Simulation summary

| Crystal | Symmetry | Method | Calculated E_g [eV] |
|---|---|---|---|
| In3S2 | C2/m, No. 12 | r2SCAN+SOC | 0.00 |